Calculated properties

## TiN(111), with a full layer of O in the places of the next N, and H on one O in three, carrying the product of O-H* + Ru(acac)2(CO)2 → O-Ru(acac)(CO)2* + Hacac, reaction Ru(acac)(CO)2* + H2 → RuH(CO)2* + Hacac, 1.62 nm² of surface per supercell
r²SCAN+rVV10 results
remark: not checked against measurements; the precursor's own reaction is doubtful
activation energy from the adsorbed state: 1.17 eV
transition-state energy relative to the separated reactants: 1.11 eV
reaction energy from the separated reactants to the adsorbed products: 0.56 eV
overall reaction energy, separated reactants to separated products: 0.78 eV
by-product desorption energy: 0.23 eV

## β-Si3N4(0001) with 6.0 OH and 6.0 NH per nm², carrying the product of O-H* + Ru(dmpd)2 → O-Ru(dmpd)* + Hdmpd, reaction Ru(dmpd)* + H2 → RuH* + Hdmpd, 1.50 nm² cell
HSE06-D3(BJ)//r²SCAN+rVV10 results
remark: not checked against measurements; a spin crossing wasn't calculated; the precursor's own reaction is doubtful; the saddle may be that of another motion; the slab has a lower form
activation energy from the adsorbed state: 0.46 eV
transition-state energy relative to the separated reactants: 0.18 eV

## monoclinic HfO$_{2}$(001) (aminated, bridging NH$_{2}$: 3.8 nm⁻², bridging OH: 3.8 nm⁻²), reaction Ru(EtCp)2 → Ru(EtCp)* + EtCp* (Ru(EtCp)2 = bis(ethylcyclopentadienyl)ruthenium), 1.06 nm² of surface per supercell
optB88-vdW//r²SCAN+rVV10 results
remark: r2SCAN+rVV10 missed its lab check on barriers; a lower path may exist; crowded by its periodic images; the slab has a lower form
activation energy from the adsorbed state: 3.17 eV
transition-state energy relative to the separated reactants: 2.04 eV

## bare cubic TaN(100), distorted, reaction Ru(EtCp)(dmpd) → C14H19Ru* + H* (by C-H scission, on the surface's metal atoms; Ru(EtCp)(dmpd) = (2,4-dimethylpentadienyl)(ethylcyclopentadienyl)ruthenium), 1.54 nm² cell
rev-vdW-DF2//r²SCAN+rVV10 results
remark: r2SCAN+rVV10 missed its lab check on barriers; a higher saddle may lie on the way; a structure isn't fully relaxed; crowded by its periodic images; its electronic state is in doubt; other bonds change too; the adsorbed molecule has a nearly broken bond; the ideal slab's distortion is peculiar to this cell
activation energy from the adsorbed state: 1.56 eV

## hydroxylated hexagonal La2O3(0001), with 10.0 OH per nm², reaction O-H* + Ru(EtCp)2 → O-Ru(EtCp)* + EtCpH (Ru(EtCp)2 = bis(ethylcyclopentadienyl)ruthenium) at a full inhibitor layer of butanethiol (bound by BuSH + OH* → C4H9S* + H2O; 5.8 per nm²), 1.20 nm² cell
optB88-vdW//r²SCAN+rVV10 results
remark: not checked against measurements; crowded by its periodic images; from a constrained structure, not a true saddle; the slab has a lower form; the surface has many forms, and lower ones may exist
activation energy from the adsorbed state: 12.74 eV

## Si$_{0.5}$Ge$_{0.5}$(100)(2×1) at 1 ML H coverage (one H on each dimer atom), reaction Si-H* + PH2(tBu) → Si-PH(tBu)* + H2 (PH2(tBu) = (tert-butyl)phosphine), 1.22 nm² of surface per supercell
HSE06-D3(BJ)//r²SCAN+rVV10 results
remark: r2SCAN+rVV10 missed its lab check on barriers; one random arrangement of the alloy
activation energy from the adsorbed state: 1.83 eV
transition-state energy relative to the separated reactants: 1.34 eV

## amorphous MoO3 with 4.1 OH per nm² (a model of molybdenum's native oxide), carrying the product of O-H* + Ru(EtCp)2 → O-Ru(EtCp)* + EtCpH, reaction Ru(EtCp)* + H2 → RuH(EtCp)* + H* (with that H on an atom that held the fragment), 1.46 nm² of surface per supercell
r²SCAN+rVV10 results
remark: not checked against measurements; from a constrained structure, not a true saddle; one patch of a glass that a learned potential made; the reference surface relaxed to a lower form
activation energy from the adsorbed state: 0.73 eV
transition-state energy relative to the separated reactants: 0.64 eV

## Ru(0001), with a quarter layer of O in hcp hollows (2×2), reaction MoCl5 → MoCl4* + Cl*, 1.01 nm² cell
optB88-vdW//r²SCAN+rVV10 results
remark: r2SCAN+rVV10 missed its lab check on barriers
activation energy from the adsorbed state: 0.09 eV
transition-state energy relative to the separated reactants: -3.49 eV

## amorphous SiO$_{2}$ with 4.1 × 10¹⁴ F atoms/cm², reaction F* + Hf(MeCp)2Me(OMe) → Me* + Hf(MeCp)2F(OMe) (Hf(MeCp)2Me(OMe) = methoxo(methyl)bis(methylcyclopentadienyl)hafnium), 1.45 nm² of surface per supercell
optB88-vdW//r²SCAN+rVV10 results
remark: r2SCAN+rVV10 missed its lab check on barriers; a lower path may exist; one patch of a glass that a learned potential made; the adsorbed molecule has a nearly broken bond; the slab has a lower form
activation energy from the adsorbed state: 1.11 eV

## native oxide of tungsten, modeled as amorphous WO$_{3}$ with 4.1 OH per nm², reaction C6H11* + H2O → C6H12O + H* at a full inhibitor layer of 3-hexyne (bound by hexyne + H* → C6H11*; 2.7 per nm²), 1.46 nm² of surface per supercell
r²SCAN+rVV10 results
remark: this method missed its lab check on layers' densities and losses; an approximate top, which may be no true saddle; one patch of a glass that a learned potential made
activation energy from the adsorbed state: 2.30 eV
transition-state energy relative to the separated reactants: 1.85 eV

## disordered RuO$_{2}$ adlayer on Ru(0001) with surface OH coverage of 3.8 per nm² (model of native RuOx on Ru), reaction RuCpEt(CO)2 → Ru(C5H5)Et(CO)* + CO* (RuCpEt(CO)2 = dicarbonyl(cyclopentadienyl)(ethyl)ruthenium), 1.57 nm² of surface per supercell
rev-vdW-DF2//r²SCAN+rVV10 results
remark: r2SCAN+rVV10 missed its lab check on barriers; its electronic state is in doubt; one patch of a glass that a learned potential made
activation energy from the adsorbed state: 1.31 eV
transition-state energy relative to the separated reactants: 0.49 eV

## bare W(110), reaction C3H7O* + H2O → iPrOH + OH* at a full inhibitor layer of isopropanol (bound by iPrOH → C3H7O* + ½ H2; 4.0 per nm²), 1.48 nm² cell
r²SCAN+rVV10 results
remark: this method missed its lab check on layers' densities and losses; includes a rearrangement of the surface; the top comes before the co-reactant splits
activation energy from the adsorbed state: 0.25 eV

## a-Al$_{2}$O$_{3}$ with a surface OH coverage of 7.2 per nm², reaction [C6H5N]H* + ZnEt2 → [C6H5N]ZnEt* + C2H6 (ZnEt2 = diethylzinc) at a full inhibitor layer of aniline (bound by aniline + OH* → C6H6N* + H2O; 4.5 per nm²), less one molecule per cell,, 1.11 nm² of surface per supercell
HSE06-D3(BJ)//r²SCAN+rVV10 results
remark: not checked against measurements; an unconfirmed saddle; crowded by its periodic images; one patch of a glass that a learned potential made; the slab has a lower form
activation energy from the adsorbed state: 1.50 eV

## fully OH-covered 4H-SiC(0001) with one OH on each top Si site, reaction O-H* + Hf(NEtMe)4 → O-Hf(NEtMe)3* + HNEtMe (Hf(NEtMe)4 = tetrakis(ethylmethylamido)hafnium), 1.80 nm² of surface per supercell
r²SCAN+rVV10 results
remark: this method missed its lab check on barriers; on the hexagonally stacked one of this polytype's two terraces
activation energy from the adsorbed state: 0.16 eV
transition-state energy relative to the separated reactants: -0.66 eV

## clean (111) facet of Pt, reaction Ru(cymene)(chd) → Ru(chd)* + cymene* (Ru(cymene)(chd) = (1,3-cyclohexadiene)(p-cymene)ruthenium), 1.07 nm² of surface per supercell
rev-vdW-DF2//r²SCAN+rVV10 results
remark: r2SCAN+rVV10 missed its lab check on barriers; crowded by its periodic images; from a constrained structure, not a true saddle; its electronic state is in doubt; the adsorbed molecule has a nearly broken bond
activation energy from the adsorbed state: 0.63 eV

## Si(100)-(2×1):H with one H per dimer atom, reaction Si-H* + SnCl4 → Si-SnCl3* + HCl, 1.18 nm² of surface per supercell
ωB97M-V//r²SCAN+rVV10 results
remark: r2SCAN+rVV10 missed its lab check on barriers; an approximate top, which may be no true saddle
activation energy from the adsorbed state: 1.43 eV
transition-state energy relative to the separated reactants: 0.92 eV